isolated Mg⁰–Sb⁰ atom pair, lowest electronic state found, relative to the separate atoms by scalar-relativistic Hartree-Fock (remark: not checked against measurements) -> E_int at R = 1.2 Å 48.51 eV, E_int at R = 1.3 Å 34.09 eV, E_int at R = 1.4 Å 24.59 eV, E_int at R = 1.5 Å 18.09 eV, E_int at R = 1.6 Å 13.32 eV, E_int at R = 1.8 Å 7.054 eV
isolated Na⁰–Sr⁰ atom pair, lowest electronic state found, relative to the separate atoms by scalar-relativistic ωB97M-V (remark: not checked against measurements) -> E_int at R = 1.8 Å 6.662 eV, E_int at R = 2 Å 4.200 eV, E_int at R = 2.2 Å 2.750 eV, E_int at R = 2.4 Å 1.762 eV, E_int at R = 2.6 Å 1.056 eV, E_int at R = 2.8 Å 0.562 eV
isolated Si⁰–Re⁰ atom pair, lowest electronic state found, relative to the separate atoms by scalar-relativistic ωB97M-V (remark: not checked against measurements; lacks spin-orbit coupling, which matters here) -> E_int at R = 0.9 Å 186.8 eV, E_int at R = 1 Å 117.2 eV, E_int at R = 1.1 Å 74.16 eV, E_int at R = 1.2 Å 47.45 eV, E_int at R = 1.3 Å 30.20 eV, E_int at R = 1.4 Å 18.39 eV
isolated Mn⁰–Mo⁰ atom pair, lowest electronic state found, relative to the separate atoms by scalar-relativistic CCSD(T) (remark: not checked against measurements) -> E_int at R = 1.3 Å 17.39 eV, E_int at R = 1.4 Å 8.798 eV, E_int at R = 1.5 Å 4.129 eV, E_int at R = 1.8 Å 0.837 eV, E_int at R = 2 Å 0.263 eV, E_int at R = 2.2 Å -0.115 eV